First-principles data

r2SCAN+rVV10 gives Na2CuBe3P3 (space group Cmcm) a volume of 16 Å³/atom.

DFT (r2SCAN) predicts that monoclinic Sc₃Cl₄ (space group P2₁/m, #11) (remark: the magnetic order is undecided) has a net moment of 0.1 μB/atom.

hybrid DFT (HSE06) predicts that orthorhombic RaBaTh₂O₆ (space group Imm2, #44) has a net moment of 0.0 μB/atom.

r2SCAN+U gives tetragonal Ba₃MnO₅ (space group I4/mcm, #140) a largest atomic moment of 2.36 μB, a magnetisation of 0.00 T and a lead of parallel spins over the best other order of -3 meV per magnetic atom.

r2SCAN+rVV10 gives monoclinic NbOBrF₂ (space group Cm, #8) a density of 3.90 g/cm³, an energy above competing phases of 96 meV/atom and a cohesive energy of 5.19 eV/atom.

GW (G0W0@r2SCAN) predicts that rhombohedral Si₂O(SO₄)₃ (space group R3̄c, #167) (start: r²SCAN) has a computed band gap of 10.2 eV.

DFT (r2SCAN) predicts that paraelectric hexagonal YGaO₃ has a shear modulus of 78 GPa and a Young's modulus of 203 GPa.

r2SCAN+rVV10 predicts that CsPO3 (space group P212121) has a volume of 18 Å³/atom.

DFT (r2SCAN) predicts that orthorhombic NaLi₂VO₄ (space group Pmn2₁, #31) has a volume of 12 Å³/atom.

r2SCAN+U+rVV10 predicts that monoclinic RbMnO₂ (space group P2₁/c, #14) has a volume of 14 Å³/atom.

r2SCAN+rVV10 gives rhombohedral HgSiF₆ (mercury(II) hexafluorosilicate) (space group R3̄, #148) a density of 5.93 g/cm³, an energy above competing phases of -33 meV/atom and a cohesive energy of 4.14 eV/atom.

DFT (r2SCAN) predicts that monoclinic TlPbCr₃Se₆ (space group C2, #5) has an energy of formation of -0.7 eV/atom.

r2SCAN+U predicts that orthorhombic Co₄Cr₁₆O₃₉ (space group Pmm2, #25) has a density of 4.99 g/cm³ and an energy above competing phases of 63 meV/atom.

r2SCAN+U gives orthorhombic NiFeO₂(OH)₂ (space group Fdd2, #43) an energy of formation of -1.2 eV/atom.

DFT-PBE gives tetragonal Sr₂CoN₂ (space group I4/mmm, #139) a largest atomic moment of 1.24 μB, a magnetisation of 0.21 T, a size of the spin polarisation at Fermi level of 12 % and a lead of parallel spins over the best other order of 8 meV per magnetic atom.

r2SCAN+rVV10 predicts that hexagonal BaCrSe₃ (space group P6₃/mmc, #194) has a largest atomic moment of 2.72 μB, a magnetisation of 0.00 T, a size of the spin polarisation at Fermi level of 0.0 % and a lead of parallel spins over the best other order of -22 meV per magnetic atom.